| crystal | case | functional | remark | ¹⁷O C_Q [MHz] |
|---|---|---|---|---|
| low-density amorphous InGaZnO4 (4.75 g/cm³) | O atom (bonded to 2 Ga and 1 Zn at 1.80 to 2.03 Å), pristine, quenched model 6 | LAK on r²SCAN geometries | such values missed their lab check; a learned potential made the glass; the sign means little, as η is near 1 | 3.64 |